DFT results

DFT (r2SCAN) predicts that ScZr in #59 has an imaginary part of the dielectric constant due to interband transitions at 3 eV of 14 and an imaginary part of the dielectric constant due to interband transitions at 5 eV of 6.1.
DFT (r2SCAN) predicts that Ti4PdZn5 in #123 has an imaginary part of the dielectric constant due to interband transitions at 3 eV of 11 and an imaginary part of the dielectric constant due to interband transitions at 5 eV of 6.3.
DFT (r2SCAN) predicts that YSc2As3 in #71 has an imaginary part of the dielectric constant due to interband transitions at 3 eV of 12 and an imaginary part of the dielectric constant due to interband transitions at 5 eV of 7.7.
DFT (r2SCAN) gives ScHf3Ni12 in P4/mmm an imaginary part of the dielectric constant due to interband transitions at 3 eV of 26 and an imaginary part of the dielectric constant due to interband transitions at 5 eV of 8.2.